Simulation summary

Formula & System & Theory & Remark & ¹⁷⁷Hf isotropic hyperfine parameter a_iso [MHz] & ¹⁷⁷Hf dipolar HFC A_dip (A∥ = A_iso + 2A_dip) [MHz] \\
\hline
m-hafnium oxide & La_Hf–C_O complex, charge +2, spin 1/2, on the O site with 3 Hf at a mean 2.08 Å, about C1 symmetry, nucleus: Hf with 7 O at 2.02 to 2.27 Å, 3.21 Å from the atom with the most spin & PBEsol on HSE06 geometries & the isotropic part lacks core polarization & 33.7 & 2.29 \\